First-principles data

We ran HSE06 on r2SCAN+rVV10 geometries on the zinc-blende phase of Al0.67Sc0.33N in which silicon substitutes for 2.08% of the cations and carbon for 2.08% of the anions (stress-free, one quasi-random Al31Sc16SiCN47 cell) (remark: not checked against measurements) and found that its valence-band maximum relative to that of the wurtzite phase, aligned at the anions is -0.15 eV and its lowest unoccupied level relative to that of the wurtzite phase, aligned at the anions is -0.58 eV.

When rock salt-type AlN:Be,Ti (4.17% Be, 4.17% Ti, relative to all cations) (stress-free, one quasi-random Al44Be2Ti2N48 cell) is calculated with HSE06 on r2SCAN+rVV10 geometries (remark: not checked against measurements), the valence-band maximum relative to that of the wurtzite phase, aligned at the anions is 0.81 eV and the lowest unoccupied level relative to that of the wurtzite phase, aligned at the anions is -0.57 eV.

We ran HSE06 on r2SCAN+rVV10 geometries on cubic rocksalt (B1) ZnO with 8.33% manganese substitution on the cation sublattice (stress-free, one quasi-random Zn44Mn4O48 cell) (remark: not checked against measurements) and found that its valence-band maximum relative to that of the wurtzite phase, aligned at the anions is 0.29 eV and its lowest unoccupied level relative to that of the wurtzite phase, aligned at the anions is 0.27 eV.

We ran HSE06 on r2SCAN+rVV10 geometries on sphalerite-type ZnO with Li and B occupying 25% and 25% of the cation sublattice, respectively (stress-free, one quasi-random Zn24Li12B12O48 cell) (remark: not checked against measurements) and found that its valence-band maximum relative to that of the wurtzite phase, aligned at the anions is 0.33 eV and its lowest unoccupied level relative to that of the wurtzite phase, aligned at the anions is -0.10 eV.

We ran HSE06 on r2SCAN+rVV10 geometries on layered hexagonal Al0.67Sc0.33N co-doped with 8.33 cat% Ca and 8.33 cat% Si, held flat (stress-free, one quasi-random Al24Sc16Si4Ca4N48 cell) (remark: not checked against measurements) and found that its valence-band maximum relative to that of the wurtzite phase, aligned at the anions is 0.48 eV and its lowest unoccupied level relative to that of the wurtzite phase, aligned at the anions is -0.35 eV.

We ran HSE06 on r2SCAN+rVV10 geometries on sphalerite-type AlN with In and Y occupying 8.33% and 8.33% of the cation sublattice, respectively (stress-free, one quasi-random Al40In4Y4N48 cell) (remark: not checked against measurements) and found that its valence-band maximum relative to that of the wurtzite phase, aligned at the anions is -0.13 eV and its lowest unoccupied level relative to that of the wurtzite phase, aligned at the anions is -0.28 eV.

When layered hexagonal AlN co-doped with 16.7 cat% Be and 16.7 cat% Ti, held flat (stress-free, one quasi-random Al32Be8Ti8N48 cell) is calculated with HSE06 on r2SCAN+rVV10 geometries (remark: not checked against measurements), the valence-band maximum relative to that of the wurtzite phase, aligned at the anions is 1.18 eV and the lowest unoccupied level relative to that of the wurtzite phase, aligned at the anions is -0.47 eV.

When cubic rocksalt (B1) AlN with 4.17% neodymium substitution on the cation sublattice (stress-free, one quasi-random Al46Nd2N48 cell) is calculated with HSE06 on r2SCAN+rVV10 geometries (remark: not checked against measurements; 4f levels left out), the valence-band maximum relative to that of the wurtzite phase, aligned at the anions is 0.70 eV and the lowest unoccupied level relative to that of the wurtzite phase, aligned at the anions is 0.58 eV.

When Mg-doped layered hexagonal ZnS (50% of cation sites, layers held flat) (stress-free, one quasi-random Zn24Mg24S48 cell) is calculated with HSE06 on r2SCAN+rVV10 geometries (remark: not checked against measurements), the valence-band maximum relative to that of the wurtzite phase, aligned at the anions is 0.50 eV and the lowest unoccupied level relative to that of the wurtzite phase, aligned at the anions is -0.55 eV.

We ran HSE06 on r2SCAN+rVV10 geometries on B3-type ZnO:La with cation-site occupancies of 12.5% La and 6.25% compensating vacancies (stress-free, one quasi-random Zn39La6O48 cell) (remark: not checked against measurements) and found that its valence-band maximum relative to that of the wurtzite phase, aligned at the anions is -0.09 eV and its lowest unoccupied level relative to that of the wurtzite phase, aligned at the anions is -0.09 eV.

When zinc blende Al0.67Sc0.33N with P on 2.08% of the anion sites (stress-free, one quasi-random Al32Sc16PN47 cell) is calculated with HSE06 on r2SCAN+rVV10 geometries (remark: not checked against measurements), the valence-band maximum relative to that of the wurtzite phase, aligned at the anions is -0.09 eV and the lowest unoccupied level relative to that of the wurtzite phase, aligned at the anions is -0.62 eV.

When rock salt Al0.67Sc0.33N with P on 4.17% of the anion sites (stress-free, one quasi-random Al32Sc16P2N46 cell) is calculated with HSE06 on r2SCAN+rVV10 geometries (remark: not checked against measurements), the valence-band maximum relative to that of the wurtzite phase, aligned at the anions is 0.86 eV and the lowest unoccupied level relative to that of the wurtzite phase, aligned at the anions is -0.54 eV.

When sphalerite-type AlN with Mg and Ge occupying 8.33% and 8.33% of the cation sublattice, respectively (stress-free, one quasi-random Al40Mg4Ge4N48 cell) is calculated with HSE06 on r2SCAN+rVV10 geometries (remark: not checked against measurements), the valence-band maximum relative to that of the wurtzite phase, aligned at the anions is 0.28 eV and the lowest unoccupied level relative to that of the wurtzite phase, aligned at the anions is -0.48 eV.

We ran HSE06 on r2SCAN+rVV10 geometries on rock salt-type Al0.75Sc0.25N:Ca,Hf (4.17% Ca, 4.17% Hf, relative to all cations) (stress-free, one quasi-random Al32Sc12Hf2Ca2N48 cell) (remark: not checked against measurements) and found that its valence-band maximum relative to that of the wurtzite phase, aligned at the anions is 1.03 eV and its lowest unoccupied level relative to that of the wurtzite phase, aligned at the anions is -0.78 eV.

We ran HSE06 on r2SCAN+rVV10 geometries on flat-constrained layered hexagonal GaN with 2.08% P substitution on the anion sublattice (stress-free, Ga48PN47 cell) (remark: not checked against measurements) and found that its valence-band maximum relative to that of the wurtzite phase, aligned at the anions is 0.27 eV and its lowest unoccupied level relative to that of the wurtzite phase, aligned at the anions is -0.05 eV.

When sphalerite-type AlN with Li and Si occupying 8.33% and 16.7% of the cation sublattice, respectively (stress-free, one quasi-random Al36Si8Li4N48 cell) is calculated with HSE06 on r2SCAN+rVV10 geometries (remark: not checked against measurements), the valence-band maximum relative to that of the wurtzite phase, aligned at the anions is 0.50 eV and the lowest unoccupied level relative to that of the wurtzite phase, aligned at the anions is -1.35 eV.